DFT results

rMS-RPBEl run on PtK₂C₂ in P3̄m1, no. 164 finished: cell volume per atom = 25.8 Å³/atom
GGA-PBEsol run on LiFeZr2O6 in R3 finished: cell volume per atom = 11.4 Å³/atom
rev-vdW-DF2 run on SnAgNiPd in I4̄m2, no. 119, at the lattice parameters of PdNiCuSn finished: mean density of states in a window of roughly ±0.2 eV centred on E_F = 0.466 states/eV per atom, avg. Fermi velocity v_F = 6.395 10⁵ m/s, largest on-site spin moment = 0.000 μ_B
SevenNet-l3i5 (machine-learned potential) run on Cd₂Ca₂KAs₃ in R3̄m, no. 166 finished: ΔH_f = -0.70 eV per atom
DSH run on ZrSiC₂ in P3m1, no. 156, at 10 gigapascals finished: calculated electronic band gap = 1.27 eV
vdW-DF3-opt2 run on Ba2CdH6 in Fm-3m finished: reciprocal of the direction-averaged inverse hole effective mass = 0.339 m0, G_VRH = 25.72 GPa, polycrystalline Young's modulus (Hill) = 62.94 GPa, elastic stiffness c11 = 71.02 GPa, elastic stiffness c12 = 21.45 GPa
DFT-LDA run on CdPbSeTe in P3m1, at 4.5 GPa finished: cell volume per atom = 28.0 Å³/atom
vdW-DF-cx run on PtSnHf₂Se₈ in P2/m, no. 10, uniaxially strained by -1.2% along [100] finished: mean density of states in a window of roughly ±0.4 eV centred on E_F = 0.272 states/eV per atom
DFT-LDA run on Sc2S2Se in R-3m (remark: without LO-TO splitting) finished: ω_max(Γ) = 353 1/cm
GGA-PBEsol run on In₄GaAsBi₄ in Imm2, no. 44 finished: lowest zone-centre optic mode frequency (negative when imaginary) = 18.45 1/cm
r²SCAN run on GaNa₂LuS₄ in I4̄, no. 82 finished: cell volume per atom = 25.8 Å³/atom
GGA-PBEsol run on YLa₂Mg in P4mm, no. 99 finished: cell volume per atom = 30.7 Å³/atom
optB86b-vdW run on SrCaIr2Fe2Ge4 in C222 finished: net spin moment = 0.25 μ_B/atom
DFT-LDA run on SbO₂At in Cmcm, no. 63 (remark: doubtful: it includes the strain energy of another functional's geometry) finished: ΔH_f = -1.09 eV per atom
HISS run on ordered MoS₀.₅SeTe₀.₅ in Pm, no. 6 finished: calculated electronic band gap = 1.40 eV
AM05 run on Pb4SnSTe4 in R-3m (remark: doubtful: it includes the strain energy of another functional's geometry) finished: ΔH_f = -0.37 eV per atom
GW (G0W0 from PBE) run on NaHf2N3 in P-3m1 finished: calculated electronic band gap = 2.75 eV
r²SCAN run on tetragonal BaO₂ in I4/mmm, no. 139, applied [001]–[110] shear of +3.6% finished: average nearest-neighbor distance = 1.883 Å, shortest O nearest-neighbour distance = 1.480 Å, maximum first-shell bond length around oxygen = 1.480 Å
MACE-MPA-0 (machine-learned potential) run on CdAu₂GeSe₂Te₂ in Fmm2, no. 42 finished: cell volume per atom = 29.9 Å³/atom
GGA-PBEsol run on Mg3Sn3S2Se4 in P-3m1 finished: lowest zone-centre optic mode frequency (negative when imaginary) = 43.08 1/cm
PET-OMat-S (machine-learned potential) run on NaGeSb in P63mc, +2% biaxial strain in the (0001) plane, other dimensions held finished: lowest zone-centre optic mode frequency (negative when imaginary) = 27.52 1/cm
B1WC run on ordered Rb₀.₅K₀.₅O in C2/c, no. 15, uniaxially strained by +2.25% along [001] finished: calculated electronic band gap = 3.59 eV
PET-MAD-S 1.6 (machine-learned potential) run on AgLiP₂ in C2/m, no. 12 finished: lowest zone-centre optic mode frequency (negative when imaginary) = 77.48 1/cm
HSE run on Ga₂ZnPdLa in I4̄m2, no. 119 finished: mean density of states in a window of roughly ±0.2 eV centred on E_F = 0.502 states/eV per atom